We ran transition-state theory on optB88-vdW//r²SCAN+rVV10 on bis(ethylcyclopentadienyl)ruthenium adsorbed on a full inhibitor layer of methanesulfonic acid (bound by MeSO3H → CH3SO3* + ½ H2; 5.7 per nm²), less one molecule per cell, on clean Ru(0001) (at a gas pressure of 10 Pa, in a 1.57 nm² simulation cell) (remark: not checked against measurements; with estimated vibrations) and found that its log10 θ_mol,eq (fractional, non-reactive) at 250 °C is -5.4.
We ran transition-state theory on optB88-vdW//r²SCAN+rVV10 on the reaction Ru(C6H6)(chd·H)* + H2 → Ru(chd·H)(H2)* + C6H6 (with further changes of bonds) on methylated amorphous SiO2 (a model of SiOCH), with 2.8 Si-CH3 and 1.4 OH per nm², carrying the product of O-H* + Ru(C6H6)(chd) → O-Ru(C6H6)(chd·H)* (at a gas pressure of 10 Pa, in a 1.45 nm² simulation cell) (remark: not checked against measurements; a lower path may exist; one patch of a glass that a learned potential made; other bonds change too; the slab may have a lower form) and found that its log10 of the net rate per site in s⁻¹ at 150 °C, ignoring competing reactions is -8.8, its log10 of the net rate per site in s⁻¹ at 250 °C, ignoring competing reactions is -6.2, its log10 of the net rate per site in s⁻¹ at 350 °C, ignoring competing reactions is -4.5 and its log10 of the net rate per site in s⁻¹ at 450 °C, ignoring competing reactions is -3.3.
We ran r2SCAN on an In atom (bonded to 4 O; to 5 O without the defect; 2.02 Å from the defect) at an O vacancy (charge 0; the missing O was bonded to 2 In and 1 Ga; nearest metals Ga at 1.6 Å, In at 2.0 Å, In at 2.2 Å, Ga at 3.0 Å and In at 3.5 Å) in amorphous In-Ga mixed oxide with a molar In-to-Ga ratio of 3:1 (remark: such values missed their lab check, which had only other elements; a learned potential made the glass) and found that its C_Q (e²qQ/h) of ¹¹⁵In is 125 MHz and its EFG tensor asymmetry is 0.47.
We ran RPBE ΔSCF on r²SCAN+rVV10 geometries on a surface Al atom (bonded to 6 Ni and 2 Al, and to O of the adsorbate; 0.2 Å above the adsorbate-free surface's top heavy atom) beside intact adsorbed acetic acid on clean NiAl(110) (adsorbed at an areal density of 1.08/nm²) (remark: its lab check passed, but had no case like this; at best metastable, as a reacted form is lower) and found that its Al 2p3/2 relative binding energy (substrate line set to zero) is 0.49 eV.
When As replacing Si paired with a vacant C site in 4H-silicon carbide (at the h site of Si and the k site of C, spin moment 1 μB in charge state 0 and 0 μB in charge state -1) is calculated with DD-r²SCAN (remark: such values missed their lab check), the E(q = 0, R_eq of q = -1) − E(q = 0, R_eq of q = 0) is 0.58 eV, the Huang–Rhys factor in charge state 0, starting from the geometry of charge state -1 is 18, the effective phonon energy ħΩ in charge state 0, along the 0/-1 configuration coordinate is 29 meV, the E(q = -1, R_eq of q = 0) − E(q = -1, R_eq of q = -1) is 0.56 eV, the Huang–Rhys factor in charge state -1, starting from the geometry of charge state 0 is 14 and the effective phonon energy ħΩ in charge state -1, along the 0/-1 configuration coordinate is 37 meV.
We ran transition-state theory on rev-vdW-DF2//r²SCAN+rVV10 on the reaction C4H10O3P* → C4H9* + HO3P* at a full inhibitor layer of butylphosphonic acid (bound by BuPO3H2 → PC4H10O3* + H*; 3.8 per nm²) on bare TiSi2 (C54) (001) (in-plane cell area 1.57 nm²) (remark: r2SCAN+rVV10 missed its lab check on layers' densities and losses; faster ways of decomposing weren't searched; the product can fall back, so it assumes a further step that takes 1 s; the products may lie far above their lowest places; the slab has a lower form; with estimated vibrations) and found that its log10 of the net rate per site in s⁻¹ at 150 °C, ignoring competing reactions is -24.7, its log10 of the net rate per site in s⁻¹ at 250 °C, ignoring competing reactions is -20.0, its log10 of the net rate per site in s⁻¹ at 350 °C, ignoring competing reactions is -16.8 and its log10 of the net rate per site in s⁻¹ at 450 °C, ignoring competing reactions is -14.4.
When the reaction SiH3N(CH3)2* → N(CH3)2* + SiH3* on Si-terminated MnP-type RhSi(011) (axes b < a < c) is calculated with harmonic transition-state theory on r²SCAN+rVV10//rev-vdW-DF2 (remark: the same calculation in rev-vdW-DF2 missed its lab check on barriers; it probably has a faster way to split), the base-10 logarithm of the forward reaction rate constant in s⁻¹ at 200 °C is 4.9, the base-10 logarithm of the forward reaction rate constant in s⁻¹ at 300 °C is 6.3, the base-10 logarithm of the forward reaction rate constant in s⁻¹ at 400 °C is 7.3, the base-10 logarithm of the per-site reverse rate constant in s⁻¹ at 300 °C and unit coverages is 2.8 and the log₁₀ of the surface reaction probability per collision from the gas phase at 300 °C is 0.0.
When an isolated neutral Te–W atom pair (lowest-lying state found, central collision (b = 0), energy in the centre-of-mass frame) is calculated with scalar-relativistic MP2 (remark: not checked against measurements; lacks spin-orbit coupling, which matters here), the minimum internuclear distance at a collision energy of 10 eV is 1.732 Å, the minimum internuclear distance at a collision energy of 30 eV is 1.537 Å and the minimum internuclear distance at a collision energy of 100 eV is 1.255 Å.
When an H atom (of a hydroxyl; nearest O at 0.978 and 2.27 Å; its O has Ga at 1.90 Å (which has 4 O), Zn at 2.07 Å (5 O)) at interstitial H (charge +1; as a hydroxyl; nearest metals Ga at 2.4 Å, Zn at 2.6 Å, Zn at 2.8 Å, Ga at 2.8 Å and In at 3.0 Å) in amorphous oxide with a metal composition of In:Ga:Zn = 1:1:2 is calculated with r2SCAN (remark: such values missed their lab check, which had only other elements; a learned potential made the glass), the C_Q(²H) is 0.261 MHz and the EFG tensor asymmetry is 0.04.
We ran HSE06 on an O atom (bonded to 1 C at 1.24 Å and 1 Si at 1.77 Å with an angle of 123°; bonded to the added C; 0.8 Å into the amorphous SiO2 from the interface at the Si face (0001) of 4H-SiC) at interstitial C (charge +2; 1.4 Å into the amorphous SiO2 from the interface at the Si face (0001) of 4H-SiC) in a stack of SiO2/4H-SiC stack with (0001) and (000-1) interfaces (remark: one small model of the interface; a bond of the stack has broken) and found that its IAO partial charge on O in the ground state is -0.34 e.
When the first transition state in the aqueous cleavage of the Si-O bond of Si(OH)2-O in the ring Si(OH)2O(SiH2O) (a cluster model of strained SiO2) by OH⁻ (3 further explicit waters, etchant at 1 mol/L, associative path; at this point: Si-O forms) is calculated with ωB97M-V/SMD//B3LYP-D4, the Wiberg bond index of the Si–O bond to the leaving group is 0.54, the IAO charge on the central Si atom is 1.82 e, the IAO charge on the leaving O is -1.08 e and the Si-O Wiberg bond order (forming bond) is 0.20.
We ran rev-vdW-DF2 on the band of the bend of SiH bonded to Ge and two Si (2 modes per cell) at the reacting site before the step SiH4(g) → SiH3* + H* (at two bonded surface atoms (bare Ge and bare Ge)) on otherwise H-passivated (110) surface of Si (1.3 nm² per periodic cell) and found that its intensity-weighted band center in the harmonic approximation is 595 1/cm.